* cobalt disilicide [Fm-3m, No. 225], fluorite structure, uniaxial tension along [100], all other stress components relaxed: RPBE true tensile stress at 1% strain 1.11 GPa, true tensile stress at 2.5% strain 2.62 GPa, true tensile stress at 5% strain 4.90 GPa, true tensile stress at 7.5% strain 7.03 GPa, true tensile stress at 10% strain 8.98 GPa, true tensile stress at 12.5% strain 10.8 GPa
* tantalum [Im-3m, No. 229], strained along the (110) plane normal, no lateral cell relaxation: r²SCAN true tensile stress at 1.2% strain 3.45 GPa, true tensile stress at 3% strain 8.32 GPa, true tensile stress at 6% strain 15.1 GPa
* titanium nitride [Fm-3m, No. 225], under [111] uniaxial tensile stress: RPBE (remark: past the first instability in r2SCAN) true tensile stress at 17.5% strain 60.6 GPa, true tensile stress at 20% strain 67.2 GPa, true tensile stress at 22.5% strain 73.1 GPa, true tensile stress at 25% strain 78.4 GPa, true tensile stress at 27.5% strain 83.1 GPa, true tensile stress at 30% strain 87.1 GPa
* zirconia [P4_2/nmc, No. 137], tetragonal structure, in tension along [001], other stresses relaxed: PBEsol (remark: past the first instability in r2SCAN) true tensile stress at 16% strain 18.3 GPa, true tensile stress at 17.5% strain 18.3 GPa, true tensile stress at 20% strain 18.0 GPa, true tensile stress at 22.5% strain 17.2 GPa
* tungsten [Im-3m, No. 229], relaxed [111] tensile loading at a fixed hydrostatic pressure of 8 GPa, with the pressurized crystal as the stress and strain reference: PBEsol true tensile stress at 1% strain 4.01 GPa, true tensile stress at 2.5% strain 9.35 GPa, true tensile stress at 5% strain 17.2 GPa, true tensile stress at 7.5% strain 23.6 GPa, true tensile stress at 10% strain 28.3 GPa, true tensile stress at 12.5% strain 32.5 GPa
* SiO2 [P3121], α-quartz structure, in uniaxial strain normal to (10-10), lateral lattice held: PBEsol true tensile stress at 30% strain 44.4 GPa, true tensile stress at 33% strain 47.5 GPa, true tensile stress at 36% strain 49.8 GPa, true tensile stress at 36.8% strain 49.9 GPa
* aluminum [Fm-3m, No. 225], relaxed [100] tensile loading at a fixed hydrostatic pressure of −2 GPa, stress and strain measured from equilibrium at that pressure: r²SCAN true tensile stress at 15% strain 9.97 GPa, true tensile stress at 17.5% strain 10.8 GPa
* molybdenum [Im-3m, No. 229], relaxed [100] tensile loading at a fixed hydrostatic pressure of −2 GPa, stress and strain measured from equilibrium at that pressure: PBEsol true tensile stress at 1% strain 3.94 GPa, true tensile stress at 2.5% strain 9.45 GPa, true tensile stress at 5% strain 17.3 GPa, true tensile stress at 7.5% strain 23.6 GPa, true tensile stress at 10% strain 27.9 GPa, true tensile stress at 11.2% strain 29.1 GPa
* gallium nitride [P6_3mc, No. 186], WZ structure, constant hydrostatic P = 4 GPa, tension ∥ [0001], other σ_ij relaxed, σ and ε referenced to the hydrostatic state at P: r²SCAN true tensile stress at 1% strain 3.71 GPa, true tensile stress at 2.5% strain 9.45 GPa, true tensile stress at 5% strain 18.4 GPa, true tensile stress at 7.5% strain 26.5 GPa, true tensile stress at 10% strain 33.4 GPa, true tensile stress at 12.5% strain 38.0 GPa
* indium phosphide [F-43m, No. 216], ordered alloy with scandium at a site fraction x = 1/8 on the indium sublattice, electrically neutral F-43m cell of In7ScP8, tensile test along [111], fully relaxed apart from the imposed strain: PBEsol true tensile stress at 1% strain 0.90 GPa, true tensile stress at 2.5% strain 2.29 GPa, true tensile stress at 5% strain 4.57 GPa, true tensile stress at 7.5% strain 6.78 GPa, true tensile stress at 10% strain 8.78 GPa, true tensile stress at 12.5% strain 10.4 GPa
* gallium arsenide [F-43m, No. 216], ordered alloy with carbon at a site fraction x = 1/8 on the arsenic sublattice, electrically neutral F-43m cell of Ga8As7C, tensile test along [111], fully relaxed apart from the imposed strain: PBEsol true tensile stress at 1% strain 1.12 GPa, true tensile stress at 2.5% strain 2.83 GPa, true tensile stress at 5% strain 5.51 GPa, true tensile stress at 7.5% strain 8.01 GPa, true tensile stress at 10% strain 10.2 GPa, true tensile stress at 12.5% strain 11.6 GPa
* Ru [P63/mmc], in uniaxial strain normal to (10-10), lateral lattice held: PBEsol (remark: past the first instability in r2SCAN) true tensile stress at 15% strain 49.6 GPa, true tensile stress at 18% strain 51.7 GPa, true tensile stress at 21% strain 51.9 GPa, true tensile stress at 24% strain 50.8 GPa
* Ir [Fm-3m], under a constant hydrostatic pressure of 4 GPa, in tension along [100], other stresses relaxed, stress and strain counted from the hydrostatic state: RPBE true tensile stress at 1% strain 4.50 GPa, true tensile stress at 2.5% strain 11.0 GPa, true tensile stress at 5% strain 21.0 GPa, true tensile stress at 7.5% strain 29.4 GPa, true tensile stress at 10% strain 36.3 GPa
* copper [Fm-3m, No. 225], relaxed [100] tensile loading at a fixed hydrostatic pressure of 4 GPa, with the pressurized crystal as the stress and strain reference: RPBE true tensile stress at 1% strain 0.78 GPa, true tensile stress at 2.5% strain 2.08 GPa, true tensile stress at 5% strain 4.45 GPa, true tensile stress at 7.5% strain 7.00 GPa
* gold [Fm-3m, No. 225], under [100] uniaxial tensile stress: r²SCAN (remark: past the first instability in r2SCAN) true tensile stress at 25% strain 12.1 GPa, true tensile stress at 27.5% strain 12.6 GPa, true tensile stress at 30% strain 12.8 GPa, true tensile stress at 32.5% strain 12.9 GPa, true tensile stress at 35% strain 12.6 GPa, true tensile stress at 37.5% strain 12.2 GPa
* tantalum nitride [P-6m2, No. 187], structure type WC, tensile axis ∥ [2-1-10], other σ_ij = 0: RPBE true tensile stress at 15% strain 51.2 GPa, true tensile stress at 17.5% strain 54.9 GPa, true tensile stress at 20% strain 57.5 GPa, true tensile stress at 22.5% strain 58.8 GPa, true tensile stress at 25% strain 59.1 GPa, true tensile stress at 27.5% strain 58.8 GPa
* Ge [Fd-3m], in tension along [110], other stresses relaxed: RPBE true tensile stress at 1% strain 1.05 GPa, true tensile stress at 2.5% strain 2.47 GPa, true tensile stress at 5% strain 4.59 GPa, true tensile stress at 7.5% strain 6.34 GPa, true tensile stress at 10% strain 7.66 GPa, true tensile stress at 12.5% strain 8.75 GPa
* aluminum nitride [P6_3mc, No. 186], ordered alloy with cadmium at a site fraction x = 1/8 on the aluminum sublattice, B4 parent lattice, cell formula Al7CdN8, cell symmetry P3m1, total charge 0, tensile axis [0001], uniaxial stress conditions: r²SCAN true tensile stress at 13.8% strain 33.6 GPa
* silicon [Fd-3m, No. 227], relaxed [111] tensile loading at a fixed hydrostatic pressure of 8 GPa, with the pressurized crystal as the stress and strain reference: RPBE true tensile stress at 1% strain 1.94 GPa, true tensile stress at 2.5% strain 4.80 GPa, true tensile stress at 5% strain 9.47 GPa, true tensile stress at 7.5% strain 13.9 GPa, true tensile stress at 10% strain 17.9 GPa, true tensile stress at 12.5% strain 21.4 GPa
* AuAl2 [Fm-3m], fluorite-type structure, in tension along [100], other stresses relaxed: r²SCAN (remark: past the first instability in r2SCAN) true tensile stress at 32.5% strain 20.8 GPa, true tensile stress at 35% strain 21.1 GPa, true tensile stress at 37.5% strain 20.9 GPa, true tensile stress at 40% strain 20.6 GPa
* tungsten disilicide [I4/mmm, No. 139], C11b lattice, tensile axis [100], 8 GPa isotropic pressure maintained, all other σ_ij relaxed, σ and ε taken from the pressurized state: PBEsol (remark: past the first instability in r2SCAN) true tensile stress at 13.8% strain 39.5 GPa, true tensile stress at 14.4% strain 39.6 GPa, true tensile stress at 15% strain 39.6 GPa, true tensile stress at 15.6% strain 38.5 GPa, true tensile stress at 16.2% strain 37.2 GPa, true tensile stress at 17.5% strain 33.4 GPa
* rhodium [Fm-3m, No. 225], under [111] uniaxial tensile stress: PBEsol (remark: past the first instability in r2SCAN) true tensile stress at 25% strain 42.2 GPa, true tensile stress at 27.5% strain 40.9 GPa
* C [Fd-3m], under a constant hydrostatic tension of 2 GPa, in tension along [100], other stresses relaxed, stress and strain counted from the hydrostatic state: PBEsol true tensile stress at 30% strain 200.4 GPa, true tensile stress at 32.5% strain 205.5 GPa, true tensile stress at 35% strain 208.9 GPa, true tensile stress at 37.5% strain 210.2 GPa, true tensile stress at 40% strain 208.3 GPa, true tensile stress at 42.5% strain 205.2 GPa
* silicon nitride [P6_3/m, No. 176], isostructural with β-Si3N4, [2-1-13] tensile strain under uniaxial stress conditions: PBEsol true tensile stress at 15% strain 37.5 GPa, true tensile stress at 16.2% strain 38.6 GPa, true tensile stress at 16.9% strain 39.4 GPa, true tensile stress at 17.5% strain 39.5 GPa
* boron arsenide [F-43m, No. 216], under [110] uniaxial tensile stress: PBEsol true tensile stress at 1% strain 2.97 GPa, true tensile stress at 2.5% strain 7.11 GPa, true tensile stress at 5% strain 13.2 GPa, true tensile stress at 7.5% strain 18.3 GPa, true tensile stress at 10% strain 22.5 GPa, true tensile stress at 12.5% strain 25.8 GPa
* BaTiO3 [P4mm], tetragonal perovskite structure, in tension along [110], other stresses relaxed: PBEsol (remark: in r2SCAN the structure is unstable, or nearly so, even before it's strained) true tensile stress at 1% strain 2.69 GPa, true tensile stress at 2.5% strain 6.55 GPa, true tensile stress at 5% strain 12.5 GPa, true tensile stress at 7.5% strain 17.9 GPa, true tensile stress at 10% strain 22.8 GPa, true tensile stress at 12.5% strain 27.1 GPa
* hafnium oxide [P2_1/c, No. 14], baddeleyite cell with a < b < c and β = 100°, tensile strain along [10-1] under uniaxial-stress conditions: PBEsol true tensile stress at 11.2% strain 17.5 GPa, true tensile stress at 11.9% strain 17.3 GPa, true tensile stress at 12.5% strain 16.1 GPa
* nickel [Fm-3m, No. 225], under [110] uniaxial tensile stress: RPBE true tensile stress at 1% strain 2.23 GPa, true tensile stress at 2.5% strain 4.99 GPa, true tensile stress at 5% strain 7.94 GPa, true tensile stress at 6.2% strain 8.74 GPa, true tensile stress at 7.5% strain 9.18 GPa, true tensile stress at 8.5% strain 9.27 GPa